crystal	space group	theory	elastic constant C44 [GPa]	Poisson's ratio (Hill average)	longitudinal speed of sound in a polycrystal [km/s]	transverse speed of sound in a polycrystal [km/s]	elastic Debye temperature [K]
Zr2Si2SeS	P4mm	PET-OMAD-S (machine-learned potential)	75.18	0.236	6.241	3.670	468.5